DFT results

| Compound | Symmetry | Case | Theory | Remark | Result |
|---|---|---|---|---|---|
| Ge1 S1 | R3m, rhombohedral | antimony substitutional on germanium, 12.5% Sb | PBEsol | - | lattice constant a 3.735 Å; lattice constant c 9.820 Å; mean distance from the doped site to its 6 nearest neighbours 2.765 Å; change in volume per atom 2.920 % |
| Cr1 Na1 Se2 | R-3m, rhombohedral | (11-20) surface, 7.4 Å film | PBEsol+U | doubtful: it includes the strain energy of another functional's geometry | surface energy 0.74 J/m2 |
| Mo2 Se1 Te3 | Pmm2, orthorhombic | - | PBE | doubtful | hole mass (harmonic mean over directions) 1.396 m_e |
| CoPdNi | P3m1 | (11-20) surface, 5.2 Å film | PBEsol | - | work function 4.63 eV |
| MoSe2 | - | sheet | PBEsol | - | ionization energy 5.36 eV |
| Al2 C3 Zr5 | C2/m, monoclinic | hafnium substitutional on zirconium (site 3 of 3), 1 in 15 | PBE | - | density of states within about 0.4 eV of the Fermi level 0.333 states/eV per atom |
| Sc6Al3InN10 | Pm | - | PBEsol | doubtful | mean electron mass 0.43 m_e |
| Mg2 Si2 Zn1 | P2/c, monoclinic | (001) surface, 10.0 Å film | PBE+D4 | - | calculated band gap 0.00 eV |
| Hf1 S4 V1 | P2/m, monoclinic | - | PBE | doubtful: it includes the strain energy of another functional's geometry | energy of formation -1.22 eV/atom |
| C3 Ga4 | R-3m, rhombohedral | (11-20) surface, 5.1 Å film | PBE | - | work function 4.27 eV |
| TaWMo2Se8 | Pmm2 | - | PBE+D3(BJ) | doubtful | density of states within about 0.4 eV of the Fermi level 0.274 states/eV per atom |
| Al6 As5 Sb1 | P3m1, trigonal | germanium substitutional on arsenic (site 2 of 5), 5% Ge | r2SCAN0 | - | calculated gap between filled and empty levels 0.000 eV |
| Au5 Ca1 | F-43m, cubic | neutral interstitial oxygen, 24-atom cell | PBEsol | - | density of states within about 0.4 eV of the Fermi level 0.270 states/eV per atom |
| Na1 Ni1 Se2 | C2/c, monoclinic | (001) surface, 4.9 Å film | PBEsol | - | calculated band gap 0.00 eV |
| Br1 Cl1 K4 P2 Pb2 | Immm, orthorhombic | - | r2SCAN | doubtful: the k-mesh, or the interpolation on it, may be too coarse | volume 34.4 Å³/atom |
| NaNO2 | Imm2 | (010) surface, 5.4 Å film | PBE0@PBE | - | ionization energy 8.06 eV |
| As1 P1 Ru1 | Pmn21, orthorhombic | - | PBEsol | - | lowest optical phonon at the zone centre (negative if imaginary) 136.1 cm⁻¹ |
| Se1 Te4 Zn5 | Imm2, orthorhombic | - | PET-OMat-S (machine-learned potential) | - | energy of formation -0.51 eV/atom |
| PbGe | F-43m | (110) surface, 9.1 Å film | r2SCAN | - | work function 4.42 eV |
| C2 Ti1 W1 | R-3m, rhombohedral | - | RPBE | - | density of states within about 0.2 eV of the Fermi level 0.306 states/eV per atom; mean Fermi velocity 6.068 10⁵ m/s |
| 1T-TiSe2 | - | 2D form, 1 layer | r2SCAN+rVV10 | - | work function 5.44 eV |
| TaMo3Se8 | - | Bi substituting for Mo (site 2 of 3) in a sheet, 1 in 9 | r2SCAN | - | lattice constant a 3.431 Å; lattice constant b 11.82 Å; height between the outermost atoms 3.429 Å; mean distance from the doped site to its 6 nearest neighbours 2.804 Å; change in area per atom 3.238 % |
| Ge2 Mo1 Si2 W1 | Cm, monoclinic | (010) surface, 9.8 Å film | r2SCAN | - | work function 4.84 eV |
| In2 N5 Sc3 | C2/m, monoclinic | (100) surface, 4.6 Å film | PBE | doubtful: it includes the strain energy of another functional's geometry | surface energy 2.13 J/m2 |